DFT results

1. Al2SSe2 (P3m1, No. 156), at 3 GPa: PBE+D3 average volume per atom 19.5 A^3/atom
2. Sn3Si5 (Cm), -3.6% uniaxial strain along [100], other dimensions held: LAK (remark: doubtful) density of states within about 0.4 eV of the Fermi energy 0.077 states/eV per atom
3. CsLaNF (R3m, No. 160), +1.5% uniaxial strain along [11-20]: HSE06@PBE computed minimum direct band gap 2.435 eV
4. HfSi (Cmmm, No. 65): DFT-LDA (remark: without LO-TO splitting) highest Γ-point phonon frequency 322 1/cm